{"compound": "amorphous-phase InGaZnO4", "system": "O atom (bonded to 2 In and 1 Ga; 2.98 Å from the defect) at an O vacancy holding one H (charge +1; as H on metal; the missing O was bonded to 2 In and 1 Ga; nearest metals Ga at 1.8 Å, In at 2.2 Å, In at 3.0 Å, Ga at 3.7 Å and Ga at 3.7 Å)", "method": "HSE06 on r2SCAN geometries", "remark": "such values missed their lab check; a learned potential made the glass", "nuclear quadrupole coupling constant C_Q of ¹⁷O [MHz]": 5.53}
{"compound": "gaseous WCl5(NEtMe)", "system": "name: pentachloro(ethylmethylamido)tungsten", "method": "ωB97X-D3(BJ)", "Hirshfeld charge of the tungsten atom [e]": 0.58, "least positive Hirshfeld partial charge among the chlorine atoms [e]": -0.18, "Hirshfeld charge of the most positive chlorine atom [e]": -0.13, "sum of Hirshfeld atomic charges over the ethylmethylamido ligand [e]": 0.11}
{"compound": "YPdTl", "space_group": "P-62m", "system": "r2SCAN structure", "method": "r2SCAN + Boltzmann transport with a constant relaxation time", "remark": "this method missed its lab check on Hall coefficients for a constant mean free path; a component's sign depends on the scattering that is assumed; so anisotropic that a polycrystal's value can lie far from the mean", "ordinary Hall coefficient R0 at 295 K in a weak field parallel to a (negative for electron-like carriers) [×10⁻¹⁰ m³/C]": 1.85, "initial slope dρ_H/dB of the ordinary Hall resistivity at 295 K for B ∥ c (negative if electron-like) [×10⁻¹⁰ m³/C]": 15.7, "orientationally averaged weak-field ordinary Hall coefficient at 295 K [×10⁻¹⁰ m³/C]": 6.47}
{"compound": "amorphous SiO2 with 4.1 OH per nm²", "system": "reaction O-H* + Hf(MeCp)2Me(OMe) → O-Hf(MeCp)2(OMe)* + CH4 (Hf(MeCp)2Me(OMe) = methoxo(methyl)bis(methylcyclopentadienyl)hafnium) at a full inhibitor layer of butylphosphonic acid (bound by BuPO3H2 + OH* → PC4H10O3* + H2O; 3.4 per nm²), 1.45 nm² cell, gas at 10 Pa", "method": "transition-state theory on ωB97M-V//r2SCAN+rVV10", "remark": "not checked against measurements; from a constrained structure, not a true saddle; one patch of a glass that a learned potential made; the slab has a lower form; with estimated vibrations", "log10 of the first-order rate constant for reaction of the adsorbed species, in s⁻¹, at 250 °C": -31.1}
{"compound": "NiCl on (010)-oriented NiSi with a mixed Ni/Si terminating layer (crystal axes chosen so that b < a < c)", "method": "RPBE//rev-vdW-DF2", "remark": "the same calculation in rev-vdW-DF2 missed its lab check", "formation energy E_f with respect to solid nickel and gaseous HCl and H2 [eV]": -1.26}
{"compound": "Ga-doped polar orthorhombic ZrO2 (Pca2₁) with Ga on 12.5% of cation sites and charge-compensating vacancies on 3.12% of O sites", "system": "stress-free, one quasi-random Zr28Ga4O62 cell, uniform polarization reversal with oxygen crossing the cation planes, through Pbcm", "method": "PBEsol", "remark": "not checked against measurements; the polar phase is strongly distorted; includes an atom's hop to another site", "polarisation switching barrier [meV per formula unit]": 136.6, "end-point energy difference of the switching path (final minus initial) at fixed dopant arrangement [meV per formula unit]": 20.4, "spontaneous polarisation along c, taken as half the switched charge [μC/cm²]": 77.2}
{"compound": "the reaction SiCH3* + H* → CH4* + Si* on Si-terminated tetragonal MoSi2(112) precovered with 14.5 O per nm²", "system": "1.24 nm² cell", "method": "r2SCAN+rVV10//rev-vdW-DF2", "remark": "the same calculation in rev-vdW-DF2 missed its lab check on clean surfaces' barriers; the surface itself rearranges; the layer rearranges into a higher form than its reference, and a lower one may exist; the layer has a lower arrangement that the search missed; may include a further rebuilding of the surface; the products may have a lower form, or attract", "reverse reaction barrier with respect to separately adsorbed products [eV]": 0.34}
{"compound": "wurtzite GaN alloyed with Gd at 33.3% of the cation sites", "system": "stress-free, one quasi-random Ga32Gd16N48 cell", "method": "HSE06", "remark": "the same calculation in r2SCAN+rVV10 missed its lab check", "ε∞ perpendicular to c": 5.78, "electronic dielectric constant along [0001]": 5.82}
{"compound": "fluorinated (001) surface of monoclinic HfO2 with a bridging F coverage of 7.6 nm⁻²", "system": "Hf atom (bonded to 4 Cl, and to O and F of the surface) of intact adsorbed HfCl4, coverage 0.95 per nm²", "method": "r2SCAN ΔSCF on r2SCAN+rVV10 geometries", "remark": "its lab check passed, but had no case like this; one of several forms of this termination; the surface is metastable, as it has a lower form; less sure for a transition metal in a compound", "Hf 4f7/2 core-level shift with respect to the substrate line [eV]": 0.48, "Hf 4f7/2 initial-state shift vs. the substrate line [eV]": 0.25, "ΔBE_final(Hf 4f7/2) vs. substrate peak [eV]": 0.23}
{"compound": "the gas-phase dissociative electron attachment e⁻ + B(SiCl3)Cl2 → BCl2 + SiCl3⁻", "method": "r2SCAN-D4//ωB97X-D3(BJ)", "remark": "not checked against measurements", "0 K thermochemical threshold energy [eV]": 0.71}
{"compound": "bare Mo(110) slab", "system": "N atom (bonded to 2 C and Sn, and to Mo of the surface; one of 2 alike) of intact adsorbed Sn(NMe2)4, coverage 0.89 per nm²", "method": "r2SCAN ΔSCF on r2SCAN+rVV10 geometries", "remark": "its lab check passed, but had no case like this; at best metastable, as a reacted form is lower", "N 1s binding energy (referenced to the Fermi level, calibrated to one measured line) [eV]": 398.04}
{"compound": "bare (100)-oriented silicon surface with asymmetric dimers in a primitive (2×2) pattern", "system": "S atom (bonded to 2 H, and to Si of the surface) of intact adsorbed H2S, coverage 0.85 per nm²", "method": "r2SCAN ΔSCF on r2SCAN+rVV10 geometries", "remark": "its lab check passed, but had no case like this; at best metastable, as a reacted form is lower", "S 2p3/2 XPS peak position on a binding-energy scale zeroed at the adsorbate-free surface's vacuum level and calibrated with one measured line [eV]": 169.56}
{"compound": "an isolated pair of neutral Cu and Lu atoms", "system": "lowest electronic state found, head-on collision, by centre-of-mass energy", "method": "scalar-relativistic r2SCAN", "remark": "not checked against measurements", "apsis of the collision at 1000 eV [Å]": 0.644, "apsis of the collision at 3000 eV [Å]": 0.4696}
{"compound": "aqueous conversion of [Fe(C6H5O2)(H2O)4]²⁺ (octahedral, sextet, ligand bound by 1 phenolic O and 1 phenolic OH, protonated at coordinated phenolic O) to [Fe(C6H5O2)(H2O)5]²⁺ (octahedral, sextet, ligand bound by 1 phenolic O, protonated at phenolic O)", "system": "balanced by liquid water; ligand, in any protonation state: catecholate", "method": "r2SCAN-D4/SMD//B3LYP-D4 with no outer waters", "remark": "not checked against measurements; a ligand is largely a radical, so the oxidation state is only formal", "standard Gibbs energy change at 25 °C [kJ mol⁻¹]": -6.0}
{"compound": "reaction H2O2 + Ga(OH)2(OGaF(OH)(H2O))(H2O) → GaF(OH)(OOH)(H2O) + Ga(OH)3(H2O) in water", "system": "undissociated molecules at 1 mol/L in pure water, no explicit solvent", "method": "ωB97M-V/SMD//B3LYP-D4", "remark": "checked against only a few measurements", "Gibbs free energy change for the reaction at 25 °C [kJ mol⁻¹]": 48.0, "reaction energy (electronic, no ZPE or thermal corrections) [kJ mol⁻¹]": 62.3}
{"compound": "the reaction RhCl(CO)2(g) + Al(CH3)3(g) → Rh(s) + Al(CH3)2Cl(g) + 2 CO(g) + CH3(g)", "method": "rev-vdW-DF2", "remark": "this method missed its lab check, putting depositions too far uphill", "electronic reaction energy ΔEr [eV]": 1.06, "ΔG at 200 °C with each gas at 1 bar [eV]": -0.32, "ΔG at 300 °C with each gas at 1 bar [eV]": -0.58, "ΔG at 400 °C with each gas at 1 bar [eV]": -0.83}
{"compound": "SiH4-based thermal ALD of ruthenium from [Ru(acac)2(CO)2] on Ru(10-15)", "system": "doses: 10 Pa for 2 s then 100 Pa for 10 s, with 5 s purges, acac: acetylacetonate", "method": "a mean-field microkinetic model on RPBE//rev-vdW-DF2 (worse than guessing on published processes)", "remark": "this model missed its lab check; every site acts as a step edge in the model; the precursor already loosens a ligand as it lands; the model has no sink for the precursor's carbon, so any that stays limits growth; saturation is unsure, as dense layers rebuild the surface; no growth of Ru, with solid Ru2Si3 favoured; that may be false, as this functional puts deposition too far uphill", "net number of Ru atoms deposited per unit area per cycle at 100 °C [atoms/nm²]": 0.00, "net number of Ru atoms deposited per unit area per cycle at 200 °C [atoms/nm²]": 0.00, "net number of Ru atoms deposited per unit area per cycle at 300 °C [atoms/nm²]": 0.00, "net number of Ru atoms deposited per unit area per cycle at 400 °C [atoms/nm²]": 0.00}
{"compound": "reaction Ir(acac)* → Ir* + acac* on Ir(211)", "system": "acac: acetylacetonate", "method": "RPBE//rev-vdW-DF2", "remark": "the saddle is mainly another motion than the bond's breaking", "forward barrier Ea,fwd, referenced to the adsorbed reactant [eV]": 0.55}
{"compound": "hydroxylated anatase TiO2(001) surface with a terminal OH density of 4.7 nm⁻²", "system": "reaction O-H* + Hf(NMe2)4 → O-Hf(NMe2)3* + HNMe2 (first ligand exchange), 1.28 nm² cell", "method": "r2SCAN+rVV10", "zero-point correction to ΔE_rxn, from the separated reactants to the separated products [eV]": 0.02}
{"compound": "zero-bias MIM junction of FE Hf0.5Zr0.5O2(001) (Pca2_1) with W(110) on both sides", "system": "10 cation planes thick, ordered alloy, bcc W strained to fit the film, abrupt single-domain model, polarization counted from cubic fluorite, planes counted from the interface that the polarization points away from", "method": "r2SCAN+rVV10", "remark": "not checked against measurements", "out-of-plane component of the cation–anion relative polar displacement for cation layer 2 [Å]": 0.29, "out-of-plane component of the cation–anion relative polar displacement for cation layer 3 [Å]": 0.30, "out-of-plane component of the cation–anion relative polar displacement for cation layer 4 [Å]": 0.30, "out-of-plane component of the cation–anion relative polar displacement for cation layer 5 [Å]": 0.30, "out-of-plane component of the cation–anion relative polar displacement for cation layer 6 [Å]": 0.30, "out-of-plane component of the cation–anion relative polar displacement for cation layer 7 [Å]": 0.31}
{"compound": "amorphous Al2O3 with 7.2 OH/nm²", "system": "GaCl3 adsorbed on a full inhibitor layer of (dimethylamino)trimethylsilane (bound by SiMe3(NMe2) + H* → SiC3H9* + C2H7N; 2.7 per nm²), less one molecule per cell,, 1.11 nm² cell", "method": "transition-state theory on ωB97M-V//r2SCAN+rVV10", "remark": "not checked against measurements; one patch of a glass that a learned potential made; the slab has a lower form; with estimated vibrations", "Ea(molecular desorption, 250 °C) in the Arrhenius rate law [eV]": 2.10, "lg(k_des/s⁻¹), molecular desorption, T = 150 °C": -6.6, "lg(k_des/s⁻¹), molecular desorption, T = 250 °C": -1.8, "lg(k_des/s⁻¹), molecular desorption, T = 350 °C": 1.5}
{"compound": "gaseous CoCl(NH2)⁺", "system": "quintet, cation of: amidochlorocobalt", "method": "ωB97X-D3(BJ)", "remark": "a ground state's spin is unsure", "Hirshfeld charge of the cobalt atom [e]": 0.73, "Hirshfeld charge of the chlorine atom [e]": -0.06, "net charge on the amido ligand from Hirshfeld population analysis [e]": 0.33, "net Hirshfeld spin population at the Co site": 2.87, "net Hirshfeld spin population at the Cl site": 0.28, "Hirshfeld Nα − Nβ for the amido ligand": 0.85}
{"compound": "4H-silicon carbide", "system": "substitutional copper on the silicon site, 4H polytype, charge -2, spin 1/2, on the hexagonal site of Si, about Cs symmetry, nucleus: C with 4 Si at 1.88 to 1.91 Å, 4.75 Å from the atom with the most spin, mean of 2 alike", "method": "DD-PBE0 on HSE06 geometries", "¹³C Fermi contact term a [MHz]": 9.12, "¹³C anisotropic hyperfine parameter b (A∥ = a + 2b) [MHz]": 4.29, "atomic spin population (Voronoi partitioning) [electrons]": 0.036}
{"compound": "the gas-phase reaction Mo(NEt2)5 → Mo(NHEt)(NEt2)4 + C2H4", "method": "transition-state theory on ωB97M-V//PBE0-D3(BJ)", "remark": "not checked against measurements", "log10 k∞ (s⁻¹) at 200 °C": -15.9, "log10 k∞ (s⁻¹) at 300 °C": -10.7, "log10 k∞ (s⁻¹) at 400 °C": -7.1}